First-principles data

NbNiSi [Pnma] / r²SCAN+rVV10 / mean energy for a set of vacant lattice sites: 2.19 eV
hexagonal iron aluminum silicide Fe3AlSi2 [P6/mmm, hexagonal] / r2SCAN / mean energy for a set of vacant lattice sites: 2.32 eV
trigonal Sc-Pt-Cu compound Sc3PtCu2 [P-3m1, trigonal] / r2SCAN / mean energy for a set of vacant lattice sites: 0.96 eV
orthorhombic Sr-Ag-Sn compound Sr2Ag3Sn [Pmc21, orthorhombic] / r2SCAN / mean energy for a set of vacant lattice sites: 1.06 eV
Fe4Al3 [I4/mmm] / r2SCAN / mean energy for a set of vacant lattice sites: 1.56 eV
rhombohedral plutonium aluminum germanide Pu2Al3Ge [R-3m, rhombohedral] / r2SCAN / mean energy for a set of vacant lattice sites: 1.45 eV
NaCaSi4 [R3m] / r2SCAN / mean energy for a set of vacant lattice sites: 1.74 eV
orthorhombic magnesium cobalt silicide MgCoSi2 [Cmcm, orthorhombic] / r2SCAN / mean energy for a set of vacant lattice sites: 1.57 eV
cubic Hf-Rh-Ga compound Hf6Rh7Ga16 [Fm-3m, cubic] / r2SCAN / mean energy for a set of vacant lattice sites: 0.66 eV
Fe6Ge2Si [P-62m] / r2SCAN / mean energy for a set of vacant lattice sites: 0.88 eV
trigonal iridium gallium germanide Ir2GaGe2 [P-3m1, trigonal] / r2SCAN / mean energy for a set of vacant lattice sites: 0.64 eV
orthorhombic scandium iron silicide ScFe3Si2 [Pmmn, orthorhombic] / r2SCAN / mean energy for a set of vacant lattice sites: 1.58 eV